{"compound": "monoclinic LaMgO₆SrTa", "space_group": "Pc", "method": "r2SCAN meta-GGA", "electrons per atom (filled shells, La 5d)": 1.2, "band centre from the valence band top (filled shells, La 5d) [eV]": -2.31, "electrons per atom (filled shells, La 4f)": 0.2, "band centre from the valence band top (filled shells, La 4f) [eV]": -1.34, "electrons per atom (filled shells, Ta 5d)": 2.3, "band centre from the valence band top (filled shells, Ta 5d) [eV]": -3.19}
{"compound": "WTe4Cl", "space_group": "P-1", "method": "r2SCAN+rVV10", "electrons per atom (filled shells, W 5d)": 5.1, "band centre from the valence band top (filled shells, W 5d) [eV]": -2.60, "electrons per atom (filled shells, Te 5s)": 1.9, "band centre from the valence band top (filled shells, Te 5s) [eV]": -11.25, "electrons per atom (filled shells, Te 5p)": 3.9, "band centre from the valence band top (filled shells, Te 5p) [eV]": -3.18}
{"compound": "orthorhombic Ca₂GaInSe₅", "space_group": "Cmc2₁", "method": "r2SCAN+rVV10", "electrons per atom (filled shells, In 5s)": 1.0, "band centre from the valence band top (filled shells, In 5s) [eV]": -5.69, "electrons per atom (filled shells, In 5p)": 1.6, "electrons per atom (filled shells, Ga 4s)": 1.0, "band centre from the valence band top (filled shells, Ga 4s) [eV]": -7.12, "electrons per atom (filled shells, Ga 4p)": 1.8}
{"compound": "tetragonal In₂SiTe", "space_group": "I4̄2d", "method": "r2SCAN+rVV10", "electrons per atom (filled shells, In 5s)": 1.1, "band centre from the valence band top (filled shells, In 5s) [eV]": -5.67, "electrons per atom (filled shells, In 5p)": 1.7, "electrons per atom (filled shells, Si 3p)": 3.0, "band centre from the valence band top (filled shells, Si 3p) [eV]": -2.27, "electrons per atom (filled shells, Te 5s)": 1.7}
{"compound": "Cs2AuIF8", "space_group": "Immm", "method": "r2SCAN meta-GGA", "electrons per atom (filled shells, F 2p)": 5.6, "band centre from the valence band top (filled shells, F 2p) [eV]": -3.65}
{"compound": "tetragonal As₂Ni₂Y", "space_group": "I4/mmm", "method": "r2SCAN meta-GGA", "electrons per atom (filled shells, As 4p)": 3.7, "band centre from the Fermi level (filled shells, As 4p) [eV]": -4.97}
{"compound": "hexagonal Bi₂In₆Rh", "space_group": "P6̄2m", "method": "r2SCAN+rVV10", "electrons per atom (filled shells, Rh 4d)": 8.5, "band centre from the Fermi level (filled shells, Rh 4d) [eV]": -2.47, "electrons per atom (filled shells, In 5s)": 1.3, "band centre from the Fermi level (filled shells, In 5s) [eV]": -4.94, "electrons per atom (filled shells, In 5p)": 1.7, "electrons per atom (filled shells, Bi 6s)": 1.7}
{"compound": "Y2ZnGa", "space_group": "P4/mmm", "method": "r2SCAN meta-GGA", "electrons per atom (filled shells, Y 4d)": 2.3, "band centre from the Fermi level (filled shells, Y 4d) [eV]": -1.88, "electrons per atom (filled shells, Zn 3d)": 9.9, "band centre from the Fermi level (filled shells, Zn 3d) [eV]": -7.23, "electrons per atom (filled shells, Ga 4s)": 1.2, "band centre from the Fermi level (filled shells, Ga 4s) [eV]": -6.32}
{"compound": "Cs2UAs2O9", "space_group": "Pmmn", "method": "r2SCAN meta-GGA", "electrons per atom (filled shells, As 4s)": 0.5, "band centre from the valence band top (filled shells, As 4s) [eV]": -8.13, "electrons per atom (filled shells, As 4p)": 1.2, "band centre from the valence band top (filled shells, As 4p) [eV]": -4.32, "electrons per atom (filled shells, O 2p)": 4.8, "band centre from the valence band top (filled shells, O 2p) [eV]": -2.04}
{"compound": "orthorhombic B₄Mo₂Nb", "space_group": "Immm", "method": "r2SCAN meta-GGA", "electrons per atom (filled shells, Nb 4d)": 4.1, "band centre from the Fermi level (filled shells, Nb 4d) [eV]": -4.54, "electrons per atom (filled shells, Mo 4d)": 5.1, "band centre from the Fermi level (filled shells, Mo 4d) [eV]": -3.78, "electrons per atom (filled shells, B 2p)": 2.4, "band centre from the Fermi level (filled shells, B 2p) [eV]": -5.74}
{"compound": "hexagonal Mg₃Y₄", "space_group": "P6/mmm", "method": "r2SCAN meta-GGA", "electrons per atom (filled shells, Y 4d)": 2.2, "band centre from the Fermi level (filled shells, Y 4d) [eV]": -0.88}
{"compound": "Y6CO3N2", "space_group": "C2/m", "method": "r2SCAN meta-GGA", "electrons per atom (filled shells, N 2p)": 4.1, "band centre from the Fermi level (filled shells, N 2p) [eV]": -3.93}
{"compound": "orthorhombic Al₂IrTi₈", "space_group": "Immm", "method": "r2SCAN meta-GGA", "electrons per atom (filled shells, Ti 3d)": 2.9, "band centre from the Fermi level (filled shells, Ti 3d) [eV]": -1.44, "electrons per atom (filled shells, Ir 5d)": 7.9, "band centre from the Fermi level (filled shells, Ir 5d) [eV]": -3.94, "electrons per atom (filled shells, Al 3p)": 2.7, "band centre from the Fermi level (filled shells, Al 3p) [eV]": -2.35}
{"compound": "orthorhombic Ca₆SbSe₄", "space_group": "Cmcm", "method": "r2SCAN+rVV10", "electrons per atom (filled shells, Sb 5s)": 1.8, "band centre from the Fermi level (filled shells, Sb 5s) [eV]": -9.40, "electrons per atom (filled shells, Sb 5p)": 5.0, "band centre from the Fermi level (filled shells, Sb 5p) [eV]": -2.48, "electrons per atom (filled shells, Se 4p)": 5.4, "band centre from the Fermi level (filled shells, Se 4p) [eV]": -4.26}
{"compound": "cubic MnMoNbTi", "space_group": "F4̄3m", "method": "r2SCAN meta-GGA", "electrons per atom (filled shells, Mn 3d)": 5.7, "band centre from the Fermi level (filled shells, Mn 3d) [eV]": -2.37}
{"compound": "monoclinic CaN₆Zr₅", "space_group": "C2/m", "method": "r2SCAN meta-GGA", "electrons per atom (filled shells, Zr 4d)": 2.4, "band centre from the Fermi level (filled shells, Zr 4d) [eV]": -4.20, "electrons per atom (filled shells, N 2p)": 4.2, "band centre from the Fermi level (filled shells, N 2p) [eV]": -4.79}
{"compound": "tetragonal Ba₅Sr₄", "space_group": "I4/mmm", "method": "r2SCAN meta-GGA", "electrons per atom (filled shells, Ba 5p)": 6.0, "band centre from the Fermi level (filled shells, Ba 5p) [eV]": -14.69}
{"compound": "trigonal CaHf₂P₃", "space_group": "P3̄m1", "method": "r2SCAN meta-GGA", "electrons per atom (filled shells, Hf 5d)": 3.0, "electrons per atom (filled shells, P 3p)": 4.1, "band centre from the Fermi level (filled shells, P 3p) [eV]": -3.39}
{"compound": "monoclinic GeIr₂Zr₂", "space_group": "C2/c", "method": "r2SCAN meta-GGA", "electrons per atom (filled shells, Zr 4d)": 2.9, "band centre from the Fermi level (filled shells, Zr 4d) [eV]": -2.62, "electrons per atom (filled shells, Ir 5d)": 8.0, "band centre from the Fermi level (filled shells, Ir 5d) [eV]": -3.10, "electrons per atom (filled shells, Ge 4s)": 1.4, "band centre from the Fermi level (filled shells, Ge 4s) [eV]": -9.66}
{"compound": "tetragonal CoFeScZr", "space_group": "P4mm", "method": "r2SCAN meta-GGA", "electrons per atom (filled shells, Sc 3d)": 1.9, "band centre from the Fermi level (filled shells, Sc 3d) [eV]": -1.76, "electrons per atom (filled shells, Zr 4d)": 3.3, "band centre from the Fermi level (filled shells, Zr 4d) [eV]": -2.24, "electrons per atom (filled shells, Fe 3d)": 7.0, "band centre from the Fermi level (filled shells, Fe 3d) [eV]": -1.48}
{"compound": "Cs6Au2IBr3", "space_group": "C2/m", "method": "r2SCAN+rVV10", "electrons per atom (filled shells, Cs 5p)": 6.0, "band centre from the valence band top (filled shells, Cs 5p) [eV]": -7.32, "electrons per atom (filled shells, Au 5d)": 10, "band centre from the valence band top (filled shells, Au 5d) [eV]": -1.01, "electrons per atom (filled shells, I 5p)": 5.7, "band centre from the valence band top (filled shells, I 5p) [eV]": -0.84}
{"compound": "orthorhombic IrPdZr₃", "space_group": "Cmcm", "method": "r2SCAN meta-GGA", "electrons per atom (filled shells, Zr 4d)": 3.0, "band centre from the Fermi level (filled shells, Zr 4d) [eV]": -2.31, "electrons per atom (filled shells, Ir 5d)": 8.0, "band centre from the Fermi level (filled shells, Ir 5d) [eV]": -3.38, "electrons per atom (filled shells, Pd 4d)": 9.2, "band centre from the Fermi level (filled shells, Pd 4d) [eV]": -3.90}
{"compound": "hexagonal HfPdSn", "space_group": "P6₃mc", "method": "r2SCAN meta-GGA", "electrons per atom (filled shells, Sn 5p)": 3.1, "band centre from the Fermi level (filled shells, Sn 5p) [eV]": -3.37}
{"compound": "CoRhPd2As2", "space_group": "P-4m2", "method": "r2SCAN meta-GGA", "electrons per atom (filled shells, Co 3d)": 8.0, "band centre from the Fermi level (filled shells, Co 3d) [eV]": -1.66, "electrons per atom (filled shells, Rh 4d)": 8.2, "band centre from the Fermi level (filled shells, Rh 4d) [eV]": -3.52, "electrons per atom (filled shells, Pd 4d)": 9.2, "band centre from the Fermi level (filled shells, Pd 4d) [eV]": -3.08}
{"compound": "BaPr2NiO5", "space_group": "Immm", "method": "r2SCAN+U", "electrons per atom (filled shells, Ba 5p)": 5.9, "band centre from the valence band top (filled shells, Ba 5p) [eV]": -11.86, "electrons per atom (filled shells, Pr 5d)": 1.3, "band centre from the valence band top (filled shells, Pr 5d) [eV]": -2.68, "electrons per atom (filled shells, Ni 3d)": 8.2, "band centre from the valence band top (filled shells, Ni 3d) [eV]": -2.81}
{"compound": "orthorhombic CoNi₂Pt₃", "space_group": "Cmmm", "method": "r2SCAN meta-GGA", "electrons per atom (filled shells, Co 3d)": 7.6, "band centre from the Fermi level (filled shells, Co 3d) [eV]": -2.77, "electrons per atom (filled shells, Ni 3d)": 8.7, "band centre from the Fermi level (filled shells, Ni 3d) [eV]": -2.10, "electrons per atom (filled shells, Pt 5d)": 9.0, "band centre from the Fermi level (filled shells, Pt 5d) [eV]": -3.76}
{"compound": "NiRu2", "space_group": "C2/c", "method": "r2SCAN meta-GGA", "electrons per atom (filled shells, Ni 3d)": 8.7, "band centre from the Fermi level (filled shells, Ni 3d) [eV]": -2.15, "electrons per atom (filled shells, Ru 4d)": 7.2, "band centre from the Fermi level (filled shells, Ru 4d) [eV]": -3.32}
{"compound": "rhombohedral Co₇Y₂", "space_group": "R3̄m", "method": "r2SCAN meta-GGA", "electrons per atom (filled shells, Y 4d)": 2.4, "band centre from the Fermi level (filled shells, Y 4d) [eV]": -2.60, "electrons per atom (filled shells, Co 3d)": 7.8, "band centre from the Fermi level (filled shells, Co 3d) [eV]": -2.67}
{"compound": "tetragonal AgGeRhSr", "space_group": "P4/nmm", "method": "r2SCAN meta-GGA", "electrons per atom (filled shells, Ge 4p)": 3.1, "band centre from the Fermi level (filled shells, Ge 4p) [eV]": -3.16}
{"compound": "monoclinic MoSeTe₅V₂", "space_group": "Cm", "method": "r2SCAN+rVV10", "electrons per atom (filled shells, Te 5p)": 4.2, "band centre from the valence band top (filled shells, Te 5p) [eV]": -2.85, "electrons per atom (filled shells, Se 4p)": 4.4, "band centre from the valence band top (filled shells, Se 4p) [eV]": -3.30}
{"compound": "orthorhombic Al₂GaPd₅", "space_group": "Pbam", "method": "r2SCAN meta-GGA", "electrons per atom (filled shells, Al 3p)": 2.0, "band centre from the Fermi level (filled shells, Al 3p) [eV]": -4.32}
{"compound": "orthorhombic CoHfSi₂", "space_group": "Immm", "method": "r2SCAN meta-GGA", "electrons per atom (filled shells, Hf 5d)": 3.4, "band centre from the Fermi level (filled shells, Hf 5d) [eV]": -3.10, "electrons per atom (filled shells, Co 3d)": 8.0, "band centre from the Fermi level (filled shells, Co 3d) [eV]": -2.25, "electrons per atom (filled shells, Si 3p)": 2.8, "band centre from the Fermi level (filled shells, Si 3p) [eV]": -4.32}